First-principles data

* amorphous Ga2O3, O atom (bonded to 3 Ga at 1.84 to 1.89 Å), defect-free, quenched sample 1: r2SCAN with semicore states (remark: such values missed their lab check; a learned potential made the glass) ¹⁷O C_Q 5.75 MHz
* InGaZnO₄ in a low-density amorphous state at 4.75 g/cm³, O atom (bonded to 1 Ga and 2 Zn at 1.81 to 1.99 Å), pristine, quenched model 3: LAK on r2SCAN geometries (remark: such values missed their lab check; a learned potential made the glass) ¹⁷O C_Q 5.25 MHz
* amorphous In-Ga-Zn oxide (In:Ga:Zn = 2:1:1), O atom (of a hydroxyl; neighbours Ga at 1.84 Å (which has 4 O), In at 2.12 Å (5 O); H at 1.018 Å; 1.02 Å from the defect) at interstitial H (charge -1; as a hydroxyl; nearest metals Ga at 2.4 Å, Zn at 2.5 Å, In at 2.6 Å, Zn at 2.7 Å and Ga at 3.1 Å): r2SCAN meta-GGA (remark: such values missed their lab check; a learned potential made the glass; metals trap two of the electrons, and in HSE06 such forms are almost never as stable as charge +1; includes a lasting rearrangement of the glass) ¹⁷O C_Q 5.37 MHz, asymmetry parameter of the nuclear quadrupole interaction 0.34
* amorphous In-Zn oxide (In:Zn = 1:3), O atom (bonded to 2 In and 2 Zn; 2.71 Å from the defect) at an O vacancy holding one H (charge -1; as H on metal; the missing O was bonded to 1 In and 3 Zn; nearest metals Zn at 1.5 Å, Zn at 2.0 Å, Zn at 2.1 Å, In at 2.1 Å and In at 3.5 Å): LAK on r2SCAN geometries (remark: such values missed their lab check; a learned potential made the glass; it may ionize in a larger cell; metals trap two of the electrons, and in HSE06 such forms are almost never as stable as charge +1) ¹⁷O C_Q -1.47 MHz